{"formula": "Bi2Sn3S6", "sg": "C2/m, monoclinic", "xc": "r2SCAN+rVV10", "minimum tin–sulfur bond distance d_min [angstrom]": 2.61, "minimum bismuth–sulfur bond distance d_min [angstrom]": 2.66}
{"formula": "SrLaRh2N2", "sg": "P-4m2, tetragonal", "xc": "r2SCAN", "minimum rhodium–nitrogen bond distance d_min [angstrom]": 1.90, "minimum lanthanum–nitrogen bond distance d_min [angstrom]": 2.64, "minimum strontium–nitrogen bond distance d_min [angstrom]": 2.73}
{"formula": "NiScS2", "sg": "P3m1, trigonal", "xc": "r2SCAN", "minimum nickel–sulfur bond distance d_min [angstrom]": 2.21, "minimum scandium–sulfur bond distance d_min [angstrom]": 2.54}
{"formula": "C30H30Fe2N6O11", "sg": "C2, monoclinic", "xc": "r2SCAN+rVV10", "minimum hydrogen–carbon bond distance d_min [angstrom]": 1.08, "minimum carbon–oxygen bond distance d_min [angstrom]": 1.23, "minimum nitrogen–carbon bond distance d_min [angstrom]": 1.32, "minimum iron–oxygen bond distance d_min [angstrom]": 1.78}
{"formula": "Na2CuCl4", "sg": "C2/m, monoclinic", "xc": "r2SCAN", "minimum copper–chlorine bond distance d_min [angstrom]": 2.28, "minimum sodium–chlorine bond distance d_min [angstrom]": 2.73}
{"formula": "Sr3LaV2O8", "sg": "Amm2", "xc": "r2SCAN+U", "minimum vanadium–oxygen bond distance d_min [angstrom]": 1.90, "minimum lanthanum–oxygen bond distance d_min [angstrom]": 2.33, "minimum strontium–oxygen bond distance d_min [angstrom]": 2.42}
{"formula": "Sr2CuAl", "sg": "Amm2, orthorhombic", "xc": "r2SCAN", "minimum copper–aluminum bond distance d_min [angstrom]": 2.43, "minimum strontium–aluminum bond distance d_min [angstrom]": 3.27, "minimum strontium–copper bond distance d_min [angstrom]": 3.29}
{"formula": "CsLa3CBr6", "sg": "C2/m, monoclinic", "xc": "r2SCAN+rVV10", "closest C–C contact distance [angstrom]": 1.43, "minimum lanthanum–carbon bond distance d_min [angstrom]": 2.36, "minimum lanthanum–bromine bond distance d_min [angstrom]": 3.00, "minimum cesium–bromine bond distance d_min [angstrom]": 3.71}
{"formula": "YMgZnIn", "sg": "F-43m, cubic", "xc": "r2SCAN", "minimum magnesium–zinc bond distance d_min [angstrom]": 3.06, "minimum yttrium–indium bond distance d_min [angstrom]": 3.06, "minimum yttrium–zinc bond distance d_min [angstrom]": 3.06}
{"formula": "La5Y6Sc", "sg": "C2/m, monoclinic", "xc": "r2SCAN", "minimum lanthanum–scandium bond distance d_min [angstrom]": 3.55, "closest Y–Y contact distance [angstrom]": 3.58, "minimum lanthanum–yttrium bond distance d_min [angstrom]": 3.59, "closest La–La contact distance [angstrom]": 3.63}
{"formula": "Sr2CeZrO6", "sg": "P21/c, monoclinic", "xc": "r2SCAN", "minimum zirconium–oxygen bond distance d_min [angstrom]": 2.11, "minimum cerium–oxygen bond distance d_min [angstrom]": 2.25, "minimum strontium–oxygen bond distance d_min [angstrom]": 2.50}
{"formula": "Y6Ru2Ga", "sg": "Immm", "xc": "r2SCAN", "closest Ru–Ru contact distance [angstrom]": 2.55, "minimum yttrium–ruthenium bond distance d_min [angstrom]": 2.73, "minimum ruthenium–gallium bond distance d_min [angstrom]": 3.09, "minimum yttrium–gallium bond distance d_min [angstrom]": 3.11}
{"formula": "MgAu3Zn3", "sg": "R-3", "xc": "r2SCAN", "minimum gold–zinc bond distance d_min [angstrom]": 2.59, "minimum magnesium–gold bond distance d_min [angstrom]": 2.77}
{"formula": "YCuMo2O8", "sg": "P1, triclinic", "xc": "r2SCAN", "minimum molybdenum–oxygen bond distance d_min [angstrom]": 1.75, "minimum copper–oxygen bond distance d_min [angstrom]": 1.83, "minimum yttrium–oxygen bond distance d_min [angstrom]": 2.26}
{"formula": "CrFe2Rh", "sg": "Pmm2, orthorhombic", "xc": "r2SCAN", "minimum chromium–iron bond distance d_min [angstrom]": 2.56, "closest Fe–Fe contact distance [angstrom]": 2.57, "minimum iron–rhodium bond distance d_min [angstrom]": 2.59}
{"formula": "Ir2Cu3", "sg": "R-3m", "xc": "r2SCAN", "closest Cu–Cu contact distance [angstrom]": 2.51, "minimum iridium–copper bond distance d_min [angstrom]": 2.64}